When N on O's site in amorphous InGaZnO4 (cooled at 270 K/ps) (at an O site originally bonded to Ga at 1.90 Å, Ga at 2.04 Å, In at 2.12 Å, In at 2.30 Å) is calculated with DD-PBE0 (remark: a learned potential made the glass; not checked against measurements, and a related check on crystals missed; a single hole may be bound too weakly; one site in one model), the effective U of the defect is -0.65 eV.